Ba3InAs3 (Cmce, no. 64); r2SCAN+rVV10; mean Bader charge on barium atoms 1.33 e; mean Bader charge on indium atoms 0.57 e; mean Bader charge on arsenic atoms -1.52 e
antiperovskite Sc3TlC; r²SCAN; mean Bader charge on scandium atoms 1.57 e; mean Bader charge on thallium atoms -2.35 e; mean Bader charge on carbon atoms -2.38 e
BaNiBiAs (P4/nmm, no. 129); r2SCAN+rVV10; mean Bader charge on barium atoms 1.27 e; mean Bader charge on nickel atoms 0.01 e; mean Bader charge on bismuth atoms -0.48 e; mean Bader charge on arsenic atoms -0.80 e
MnPt12Al3 (P4/mmm, no. 123); r²SCAN; mean Bader charge on manganese atoms 1.12 e; mean Bader charge on platinum atoms -0.64 e; mean Bader charge on aluminum atoms 2.17 e
LaPdTl (P-62m); r²SCAN; mean Bader charge on lanthanum atoms 1.46 e; mean Bader charge on palladium atoms -1.02 e; mean Bader charge on thallium atoms -0.44 e
RbLiUTe3 (Cmcm, no. 63); r2SCAN+rVV10; mean Bader charge on rubidium atoms 0.80 e; mean Bader charge on lithium atoms 0.86 e; mean Bader charge on uranium atoms 1.79 e; mean Bader charge on tellurium atoms -1.15 e
Li4Pa3PuSe8 (R-3m, no. 166); r²SCAN; mean Bader charge on lithium atoms 0.91 e; mean Bader charge on protactinium atoms 1.87 e; mean Bader charge on plutonium atoms 1.52 e; mean Bader charge on selenium atoms -1.34 e
AcPtH2 (R-3m, no. 166); r²SCAN; mean Bader charge on actinium atoms 1.89 e; mean Bader charge on platinum atoms -1.12 e; mean Bader charge on hydrogen atoms -0.39 e